compound; case; theory; remark; total spin moment ms of the cell [μB]; largest local spin magnetic moment μ_spin [μB]
angelellite (Fe₄As₂O₁₁); neutral O monovacancy (VO) (site 2 of 6), calculated in a cell of 34 atoms; optB88-vdW; not the ground state; 36; 3.947